Calculated properties

Within HSE06 hybrid DFT, a (110) slab of orthorhombic Ag2GeSiS4 (Pmn21, orthorhombic) (10.3 Å film) is found to have a calculated smallest direct gap of 2.925 eV.

Within HSE06 hybrid DFT, a (11-20) slab of rhombohedral MgLa2NbO6 (R-3, rhombohedral) (5.7 Å film) is found to have a calculated smallest direct gap of 0.359 eV.

Within DFT (PBEsol), a substitutional tantalum impurity at the titanium site in tetragonal Ti2RuAu (P4/mmm, tetragonal) (1 in 16) is found to have a density of states within about 0.4 eV of the Fermi level of 0.856 states/eV per atom.

Within r²SCAN+rVV10, a substitutional arsenic impurity at the tellurium site in a sheet of WSTe (1 in 12) is found to have a substitution energy of 0.81 eV.

Within r2SCAN meta-GGA, a substitutional yttrium impurity at the vanadium site in tetragonal scheelite BiVO4 (I41/a, tetragonal) (25% Y) (remark: doubtful: two programs disagree under PBEsol) is found to have a calculated widest gap near the Fermi level of 1.163 eV.

trigonal Sr2MgS3 (P-3m1, trigonal) was studied in HISS, where its calculated smallest direct gap equals 4.657 eV.

A substitutional zinc impurity at the gallium site (site 2 of 2) in rhombohedral In3Ga2As4Sb (R3m, rhombohedral) (1 in 8) was studied in DFT (PBEsol) (remark: doubtful: the moment doesn't fit the electron count, so bands are partly filled on this k-mesh), where its net spin moment of the cell equals 0.585 μB and its largest spin moment on one atom equals 0.064 μB.

monoclinic Cd2Zn3Te2Se3 (Cm, monoclinic) was studied in PET-OMat-S (machine-learned potential), where its volume equals 28.5 Å³/atom.